Calculated properties

Task: estimate the LDA result for spinel cadmium indium oxide (space group Fd$\bar{3}$m).
Answer: heat of formation -1.77 eV atom⁻¹

Q: What does rMS-RPBEl give for Ge$_2$S$_2$SeTe (space group P3m1) (remark: doubtful: it includes the strain energy of another functional's geometry)?
A: The heat of formation is 0.02 eV atom⁻¹.

Q: What does HSE06 give for PbSb$_3$Y$_4$Zr$_4$ (space group I4mm)?
A: The heat of formation is -0.88 eV atom⁻¹.

Q: What does r2SCAN give for MoAgNi2 (space group Pmm2)?
A: The heat of formation is 0.31 eV atom⁻¹.

Task: estimate the r2SCAN result for AlSc$_2$ (space group I4/mmm).
Answer: heat of formation -0.34 eV atom⁻¹

Task: estimate the MACE-MPA-0 (machine-learned potential) result for BIn$_2$Ir$_2$ (space group Immm).
Answer: heat of formation -0.19 eV atom⁻¹

Task: estimate the HSE06 result for BaAgZnGa2 (space group I-4m2).
Answer: heat of formation -0.32 eV atom⁻¹

Q: What does vdW-DF3-opt2 give for BiCaSe$_3$ (space group C2/m)?
A: The heat of formation is -0.85 eV atom⁻¹.

Task: estimate the r2SCAN+D3(BJ) result for zinc indium telluride (ZnIn$_2$Te$_4$) (space group R3m).
Answer: heat of formation -0.39 eV atom⁻¹

Task: estimate the PBEsol result for Ag$_3$Au (space group Pmm2).
Answer: heat of formation -0.03 eV atom⁻¹

Task: estimate the MACE-MPA-0+D3(BJ) (machine-learned potential) result for O$_4$SiSn (space group P6$_3$).
Answer: heat of formation -2.20 eV atom⁻¹

Q: What does LDA give for TlInH2S2 (space group P-1) (remark: doubtful: it includes the strain energy of another functional's geometry)?
A: The heat of formation is -0.26 eV atom⁻¹.

Q: What does rev-vdW-DF2 give for tungsten diboride (WB$_2$) (space group Pmmn)?
A: The heat of formation is -0.36 eV atom⁻¹.

Q: What does HSE06 give for Ba$_2$CaNbO$_6$ (space group C2/m) (remark: doubtful: it includes the strain energy of another functional's geometry)?
A: The heat of formation is -2.71 eV atom⁻¹.

Task: estimate the r2SCAN result for GaLaOS$_2$ (space group Pca2$_1$).
Answer: heat of formation -2.19 eV atom⁻¹

Q: What does HSE06 give for AuPtW (space group P4/nmm)?
A: The heat of formation is -0.13 eV atom⁻¹.